Computed values

| formula | symmetry | case | method | remark | result |
|---|---|---|---|---|---|
| a single Ta adatom on Rh(111) under 1.5% of biaxial compression | - | - | transition-state theory on PBEsol | not checked against measurements | site-to-site jump frequency per path along the easiest direction at 25 °C 530000 s⁻¹; site-to-site jump frequency per path along the easiest direction at 100 °C 1.1e+07 s⁻¹; site-to-site jump frequency per path along the easiest direction at 250 °C 3.8e+08 s⁻¹; site-to-site jump frequency per path along the easiest direction at 400 °C 2.6e+09 s⁻¹ |
| α-cristobalite SiO2(101) with 4.9 single silanols per nm² | - | reaction O-Co(iPr-amd)* + H2S → O-Co(SH)* + HiPr-amd (co-reactant's ligand exchange; following O-H* + Co(iPr-amd)2 → O-Co(iPr-amd)* + HiPr-amd; the grafted Co is bonded to one O and one OH of the surface; iPr-amd = N,N'-diisopropylacetamidinato), 1.63 nm² cell | HSE06-D3(BJ)//r2SCAN+rVV10 | r2SCAN+rVV10 missed its lab check on barriers; the reference surface isn't in its lowest form; the reference surface relaxed to a lower form | activation barrier relative to the adsorbed state 0.16 eV; relative energy of the transition state (zero = separated reactants) -0.36 eV; Eb,rev referenced to the adsorbed products 0.60 eV; Ea,overall incl. desorption (largest energy increase from any state to a later one) 1.27 eV |
| AlN | - | substitutional C on the Al site (CAl), N↑ − N↓ equivalent to 0 μB at q = -1 and 1 μB at q = -2, higher-lying local minimum at q = -1 | HISS | it has rearranged away from the named sites; one charge is never the lowest (negative U); one vibration describes it poorly; from an extrapolated curve; such barriers missed their lab check, and real ones can be far lower | nonradiative electron capture barrier in the Marcus approximation, charge state -1 before capture 0.16 eV |
| β-Ga2O3 | C2/m | O-Ti pair (O_i–Ti_Ga), charge 0, spin 1/2, on the Ga site with 6 O at a mean 2.00 Å, about C1 symmetry, nucleus: Ga with 6 O at 1.88 to 2.14 Å, 3.35 Å from the atom with the most spin | hybrid DFT (HSE06) | this charge is never the stable one; the isotropic part lacks core polarization | smallest-magnitude principal value of the ⁶⁹Ga hyperfine tensor -27.7 MHz; middle principal value of A(⁶⁹Ga) by magnitude -31.5 MHz; largest-magnitude principal value of the ⁶⁹Ga hyperfine tensor -31.8 MHz |
| In-Ga-Zn oxide (amorphous, 1:2:1 metal atomic ratio) | - | Zn atom (bonded to 4 O at 1.95 to 2.06 Å), quenched structure 8, no defects | LAK on r2SCAN geometries | such values missed their lab check; a learned potential made the glass; the sign means little, as η is near 1 | electric quadrupole interaction constant C_Q(⁶⁷Zn) -22.0 MHz |
| a-GaZnO (Ga:Zn = 1:2) | - | O atom (bonded to 2 Ga and 2 Zn at 1.86 to 2.40 Å), quenched structure 3, no defects | r2SCAN with semicore states | such values missed their lab check; a learned potential made the glass | oxygen-17 quadrupolar coupling C_Q 3.43 MHz |
| HfC | Fm-3m | substitutional Pd on the Hf site (PdHf) | optB86b-vdW on r2SCAN geometries | not checked against measurements | solution energy of Pd relative to bulk Pd and bulk Hf 5.41 eV |
| the reaction MoF6* + SiH3* → MoF5* + SiH3F* on Mo/Si-terminated tetragonal MoSi2(110) | - | - | harmonic transition-state theory on optB88-vdW//rev-vdW-DF2 | the same calculation in rev-vdW-DF2 missed its lab check on barriers; only an estimate, as no saddle converged | log10 of the forward rate coefficient in s⁻¹ per surface site at 200 °C, for unit coverages of the reactants 10.0; log10 of the forward rate coefficient in s⁻¹ per surface site at 300 °C, for unit coverages of the reactants 10.5; log10 of the forward rate coefficient in s⁻¹ per surface site at 400 °C, for unit coverages of the reactants 10.8; 300 °C reverse rate constant per site at unit coverages, log10(k/s⁻¹) -5.9 |
| Pca2₁ Hf0.5Zr0.5O2 with 12.5% Y on cation sites and 6.25% F on anion sites | - | no applied stress, Hf14Zr14Y4O60F4 quasirandom supercell (one configuration), homogeneous reversal via polar-spacer layer interchange | DFT (PBEsol) | the same calculation in r2SCAN+rVV10 missed its lab check; real films switch at far lower fields | intrinsic coercive field for forward switching, from the steepest slope of the energy path 11.6 MV/cm; Ec,int from the path's maximum slope, backward direction 4.0 MV/cm |
| HCOOH* → CHOH* + O* on Ru(10-15) precovered with 8.9 CO/nm² | - | slab area 1.35 × 10⁻¹⁴ cm² per cell | harmonic transition-state theory on r2SCAN+rVV10//rev-vdW-DF2 | the same calculation in rev-vdW-DF2 missed its lab check on clean surfaces' barriers; the layer rearranges into a higher form than its reference, and a lower one may exist; the barrier may be too high, as the path starts above the reactants' lowest state; the search may have missed a lower arrangement of the layer | log10 kf(200 °C) in s⁻¹ -0.5; log10 kf(300 °C) in s⁻¹ 1.7; log10 kf(400 °C) in s⁻¹ 3.3; 300 °C reverse rate constant per site at unit coverages, log10(k/s⁻¹) 5.0 |
| TiB2 | P6/mmm | substitutional Cd on the Ti site (CdTi), Δμi ≤ 0 and vacancy E_f ≥ 0 as the only bounds on the rich limits, no limits from other compounds | optB86b-vdW on r2SCAN geometries | not checked against measurements; may not be converged with the cell's size | solution energy of Cd under Ti-rich conditions, relative to bulk Cd 6.78 eV; solution energy of Cd under B-rich conditions, relative to bulk Cd 3.49 eV |
| a-InZnO (In:Zn = 1:3) | - | O atom (bonded to 4 Zn; 2.98 Å from the defect) at an O vacancy (charge +2; the missing O was bonded to 1 In and 3 Zn; nearest metals Zn at 2.4 Å, In at 2.4 Å, Zn at 2.5 Å, Zn at 2.7 Å and Zn at 2.9 Å) | LAK on r2SCAN geometries | such values missed their lab check; a learned potential made the glass | oxygen-17 quadrupolar coupling C_Q -1.69 MHz |
| organosilicate glass (SiCOH) with one methyl group to three Si (modelled as Si30C10O55H30) | - | reaction Si-O + CH3OH → Si-OCH3 + H-O of one molecule with one Si-O bond, at one 1.63 Å bond picked for a low transition state, with the attacked Si bonded to 4 O, and the leaving O to 2 Si at an angle of 126° to the bond | PBE0-D3(BJ) on r2SCAN+rVV10 geometries | the same calculation in r2SCAN+rVV10 missed its lab check on reaction energies; the glass is a bond-switching model | ΔEr with respect to the isolated gas molecule and the empty glass host (exothermic if < 0) -0.30 eV |
| antiparallel bilayer of MgCl2 on PtS2 with its upper layer shifted 1/6 of the cell's long diagonal from AbC CbA stacking | - | heterostructure strained to a common lattice, labels start at the bottom plane, capital letters mark anions, AbC AcB stacking sits at 1/3 | r2SCAN+rVV10 | not checked against measurements | energy measured from that of the AbC AcB stacking sequence 35.47 meV per unit cell; van der Waals gap (distance between facing atomic planes) 3.481 Å; potential step (top vacuum minus bottom vacuum) 95.6 mV |
| BN | F-43m | vacancy-S pair (VB–SN), charge -2, atom: N with 3 B at 1.47 Å, 1.7 Å from the defect | DFT (r2SCAN) | - | ground-state Bader charge of N -2.19 e; Bader charge difference Δq of N (defective minus pristine crystal) 0.00 e |
| Mg monomer at an A step, the kind with square microfacets, on Mg(0001) | - | - | transition-state theory on PBEsol with r2SCAN+rVV10's prefactor | the same calculation in r2SCAN+rVV10 missed its lab check on barriers | Γ_hop per path for step descent at 25 °C 1.4e+10 s⁻¹; Γ_hop per path for step descent at 100 °C 4.3e+10 s⁻¹; Γ_hop per path for step descent at 250 °C 1.6e+11 s⁻¹ |